Calculated properties

Within DD-RSH-CAM, Bi incorporated on the Ti sublattice (BiTi) in rutile (O2Ti) is found to have a distance from the Bi atom to its nearest neighbour, O (charge +1) of 2.05 Å, a displacement of the Bi atom from the lattice site (charge +1) of 0.00 Å, a distance from the Bi atom to its nearest neighbour, O (charge -1) of 2.21 Å and a displacement of the Bi atom from the lattice site (charge -1) of 0.00 Å. Bi on Al's site in α-Al2O3 (space group R-3c) was studied in HSE06, where its distance from the Bi atom to its nearest neighbour, O (charge +2) equals 1.99 Å, its displacement of the Bi atom from the lattice site (charge +2) equals 0.07 Å, its distance from the Bi atom to its nearest neighbour, O (charge +1) equals 2.06 Å, its displacement of the Bi atom from the lattice site (charge +1) equals 0.23 Å, its distance from the Bi atom to its nearest neighbour, O (charge 0) equals 2.13 Å and its displacement of the Bi atom from the lattice site (charge 0) equals 0.35 Å. Bi incorporated on the La sublattice (BiLa) in hexagonal La2O3 was studied in r²SCAN, where its distance from the Bi atom to its nearest neighbour, O (charge 0) equals 2.22 Å, its displacement of the Bi atom from the lattice site (charge 0) equals 0.11 Å, its distance from the Bi atom to its nearest neighbour, O (charge -2) equals 2.36 Å, its displacement of the Bi atom from the lattice site (charge -2) equals 0.16 Å, its distance from the Bi atom to its nearest neighbour, O (charge -3) equals 2.26 Å and its displacement of the Bi atom from the lattice site (charge -3) equals 0.56 Å. Within DD-RSH-CAM, Bi incorporated on the Si sublattice (BiSi) in N2OSi2 (space group Cmc2_1, No. 36) is found to have a distance from the Bi atom to its nearest neighbour, O (charge -4) of 2.50 Å, a displacement of the Bi atom from the lattice site (charge -4) of 1.50 Å, a distance from the Bi atom to its nearest neighbour, O (charge -5) of 2.28 Å and a displacement of the Bi atom from the lattice site (charge -5) of 1.71 Å.